First-principles data

We ran DFT (r2SCAN) on CaNiAs2 (space group I-4m2, No. 119) and found that its Ca 3d PDOS at E_F (states/eV/Ca atom) is 0.25, its Ni 3d PDOS at E_F (states/eV/Ni atom) is 0.66, its As 4s PDOS at E_F (states/eV/As atom) is 0.034 and its As 4p PDOS at E_F (states/eV/As atom) is 0.46. We ran DFT (r2SCAN) on Li2TaNbSe4 (space group P-6m2, No. 187) and found that its energy separation ΔE to the next valence band is 0.55 eV. We ran DFT (r2SCAN) on LaFeNiP2 (space group I-4m2, No. 119) and found that its plasma energy ħω_p is 2.50 eV, its √⟨v_F²⟩ is 2.54 ×10⁵ m/s, its electrical resistivity times electron MFP is 21.5 ×10⁻¹⁶ Ω m², its lowest free-carrier plasma energy is 2.12 eV, its highest plasma frequency ω_p in any direction is 2.67 eV and its resistivity–mean free path product along the best axis is 19.2 ×10⁻¹⁶ Ω m². When V2MoCr (space group R-3m) is calculated with DFT (r2SCAN), the first-neighbor distance r(V–Cr) is 2.57 angstrom and the first-neighbor distance r(V–Mo) is 2.57 angstrom. We ran DFT (r2SCAN) on Ti3VMn2 (space group P4/mmm, No. 123) and found that its first-neighbor distance r(Ti–Mn) is 2.67 angstrom and its first-neighbor distance r(Ti–V) is 2.74 angstrom. We ran r2SCAN+U shifted to the HSE06 gap on Ti2WO6 (space group C2/m, No. 12) and found that its refractive index at 589 nm at 4° to the c axis is 2.23, its n(589 nm) nearly ⊥ bc is 2.34 and its n (E ∥ b, λ = 589 nm) is 2.56. When La6YMg5 (space group Cmmm, No. 65) is calculated with DFT (r2SCAN), the yttrium electric field gradient (V_zz) is -1.64 ×10²¹ V/m² and the asymmetry parameter η of the Y EFG tensor is 0.32. We ran DFT (r2SCAN) on TiTa2Rh9 (space group P4/mmm) and found that its plasma energy ħω_p is 5.36 eV, its √⟨v_F²⟩ is 5.51 ×10⁵ m/s, its electrical resistivity times electron MFP is 9.90 ×10⁻¹⁶ Ω m², its lowest free-carrier plasma energy is 5.09 eV, its highest plasma frequency ω_p in any direction is 5.49 eV and its resistivity–mean free path product along the best axis is 9.24 ×10⁻¹⁶ Ω m². When RbPuTe2 (space group R-3m, No. 166) is calculated with r2SCAN+rVV10, the modulus of the Pu atomic spin moment with SO coupling is 4.79 Bohr magnetons and the net spin moment μ_S from a spin-orbit calculation is 4.86 μB per formula unit. We ran DFT (r2SCAN) on RaCoAm2S5 (space group I4/mcm, No. 140) and found that its radium electric field gradient (V_zz) is -8.44 ×10²¹ V/m², its asymmetry parameter η of the Ra EFG tensor is 0.00, its cobalt electric field gradient (V_zz) is -8.48 ×10²¹ V/m², its asymmetry parameter η of the Co EFG tensor is 0.00, its absolute value of eQV_zz/h at the cobalt nucleus is 86.1 MHz and its maximum cobalt nuclear quadrupole resonance (NQR) frequency is 18.5 MHz. When Mg2Pd3Si (space group R-3m, No. 166) is calculated with DFT (r2SCAN), the hyperbolic bandwidth is 0.00 eV and the average imaginary part of the interband relative permittivity (800–2500 nm) is 49. We ran DFT (r2SCAN) on CmO2 (space group Fm-3m, No. 225) and found that its curium 6d projected DOS at the Fermi energy per eV per curium atom is 0.036, its curium 5f projected DOS at the Fermi energy per eV per curium atom is 0.80 and its O 2p PDOS at E_F (states/eV/O atom) is 0.51. When TbMoO4Br (space group P-1) is calculated with DFT (r2SCAN), the bulk modulus is 55.5 GPa. We ran r2SCAN+rVV10 on Ba2AuP (space group R-3m, No. 166) and found that its bulk modulus B is 30 GPa. When Au2AsP2 (space group C2/m) is calculated with DFT (r2SCAN), the average QTAIM atomic volume of Au is 22.5 Å³, the average QTAIM atomic volume of As is 20.2 Å³ and the average QTAIM atomic volume of P is 17.6 Å³. When Sr3Ni3Ga8 (space group Immm, No. 71) is calculated with DFT (r2SCAN), the average partial charge on strontium by Bader partitioning is 1.33 e, the average partial charge on nickel by Bader partitioning is -0.50 e and the average partial charge on gallium by Bader partitioning is -0.31 e.